DFT-HSE06 predicts that Al2B5N7 (space group C2) has a computed widest band gap in the vicinity of the Fermi level of 4.960 eV and a computed energy of the lowest unoccupied state relative to the highest occupied state of 4.960 eV.
v2-sregTM predicts that a (0001) slab of TaRu3 (about 9 Å thick, with rhodium in place of the outermost ruthenium) has a work function of 4.51 eV.
r2SCAN+rVV10 gives Pt_Au in NiAu2 (space group I4/mmm) (on 1 of 18 sublattice sites) an electronic density of states near the Fermi level (within about 0.4 eV) of 0.820 states/eV per atom and a maximum site-projected spin moment of 0.792 μ_B.
DFT-PBEsol gives neutral V_Hf (site 1 of 4) in ordered Hf0.875Zr0.125N (space group P-1) (supercell of 32 atoms) an electronic density of states near the Fermi level (within about 0.4 eV) of 0.259 states/eV per atom.
DFT-r2SCAN predicts that Cd3SnS2TeSe (space group Pmm2) has an average bond length from Te to its 6 closest atoms of 2.955 Å.
evGW0@r2SCAN predicts that neutral V_I (site 2 of 2) in ZrS2I2 (space group P-1) (supercell of 30 atoms) (remark: doubtful) has a computed widest band gap in the vicinity of the Fermi level of 1.272 eV.
DFT-r2SCAN predicts that CuAl4 (space group R-3m) has an atomic volume of 14.9 A^3/atom.
DFT-HSE06 predicts that a neutral N interstitial in Zr5TiN6 (space group P-3m1) (36-atom cell, from the pure elements) (remark: doubtful: it includes the strain energy of another functional's geometry) has an E_f of 2.83 eV.
DFT-HSE06 gives the (100) surface of Sr3Al2Sn2 (space group Immm) (6.7 Å film) a computed E_gap of 0.00 eV.
r2SCAN+rVV10 gives a neutral C vacancy (site 3 of 3) in Ti5Nb3C4 (space group Cm) (24-atom cell) an electronic density of states near the Fermi level (within about 0.4 eV) of 0.653 states/eV per atom.
DFT-PBEsol predicts that neutral P_i in ordered In0.2Ga0.8P0.6As0.4 (space group I-4m2) (supercell of 30 atoms) has a computed widest band gap in the vicinity of the Fermi level of 0.406 eV and a computed energy of the lowest unoccupied state relative to the highest occupied state of 0.000 eV.
DFT-r2SCAN predicts that Hf2Pt2GaBi (110) (space group I-42d) (d_slab = 4.5 Å) has a mean nearest-neighbor separation of 2.606 Å, a film thickness (nucleus to nucleus) of 3.142 Å and a shortest interatomic distance of 2.524 Å.